Simulation summary

Compound	Symmetry	Case	Functional	Remark	Result
Pd$_{4}$GeSe$_{8}$	R$\bar{3}$m	neutral H interstitial defect, 26-atom simulation cell	GGA-PBEsol	-	DOS near E$_{F}$ (about ±0.4 eV) 0.417 states/eV per atom
PtNi2	C2/m	(100) surface, 7.7 Å film	r²SCAN	-	net spin moment 0.77 μB/atom
Mg$_{10}$Zn$_{3}$Ga$_{3}$	P$\bar{6}$2m	-	r²SCAN	-	DOS near E$_{F}$ (about ±0.4 eV) 0.338 states/eV per atom
Mg$_{3}$Zn$_{5}$O$_{8}$	Fmm2	Au atom occupying a Mg lattice site (site 2 of 2), on 1 of 6 sublattice sites	rVV10	doubtful	calculated largest gap near E$_{F}$ 0.206 eV
In$_{5}$GaAl$_{2}$As$_{8}$	Pm	neutral vacant In site (site 3 of 5), 32-atom simulation cell	r²SCAN	doubtful: the moment doesn't fit the electron count, so bands are partly filled on this k-mesh	total spin magnetic moment of the cell 1.889 μB; largest atomic spin magnetic moment 0.377 μB
RhPd$_{5}$	Cmmm	(010) slab, t$_{film}$ = 11.6 Å	WC	doubtful: it includes the strain energy of another functional's geometry	surface energy γ 1.93 J m-2
K$_{2}$VBr$_{6}$	C2/m	(110) slab, t$_{film}$ = 11.7 Å	vdW-DF2	-	EA 5.86 eV
InClBr$_{2}$	C2	2D form, 3-layer stack	r2SCAN+D3(BJ)	-	cleaving energy 0.18 J m-2
Mg$_{6}$Ir	Cmcm	Mn atom occupying a Mg lattice site (next to 1 Ir and 8 Mg), on 1 of 36 sublattice sites	r²SCAN	-	DOS near E$_{F}$ (about ±0.4 eV) 0.426 states/eV per atom; spin polarization ratio near the Fermi energy -1.14 %; total spin magnetic moment of the cell 4.037 μB; largest atomic spin magnetic moment 4.186 μB
Co4Fe3Ni	P-4m2	-	GGA-PBEsol	-	DOS near E$_{F}$ (about ±0.4 eV) 1.093 states/eV per atom; spin polarization ratio near the Fermi energy -37.43 %; largest atomic spin magnetic moment 2.570 μB
francium sodium rhodium fluoride (Fr2NaRhF6)	Fm-3m, #225	Pb_Na, on 1 of 4 sublattice sites	vdW-DF2	-	calculated largest gap near E$_{F}$ 1.191 eV; calculated occupied-unoccupied gap 0.000 eV
WMoSe2Te2	-	neutral W-on-Mo antisite in a sheet, 36-atom cell	r²SCAN	-	EA 3.90 eV
RbGaBiH	P3m1	-	SG4	-	G$_{H}$ 13.21 GPa; Hill Young's modulus E$_{H}$ 33.22 GPa; second-order elastic constant C$_{11}$ 58.78 GPa; second-order elastic constant C$_{12}$ 20.78 GPa; second-order elastic constant C$_{13}$ 10.89 GPa
CaP$_{4}$	P2$_{1}$/c	(010) slab, t$_{film}$ = 10.3 Å	HSE	-	calculated minimum direct band gap 1.594 eV
Zr$_{2}$TaC$_{2}$N	P3m1	(11$\bar{2}$0) slab, t$_{film}$ = 9.7 Å	MS-PBEl	-	work function 2.94 eV
platinum ditelluride	P$\bar{3}$m1	Ti atom occupying a Pt lattice site, 16.7% Ti-doped	MGGAC	-	DOS near E$_{F}$ (about ±0.4 eV) 0.288 states/eV per atom; spin polarization ratio near the Fermi energy 31.74 %; total spin magnetic moment of the cell 0.674 μB; largest atomic spin magnetic moment 0.575 μB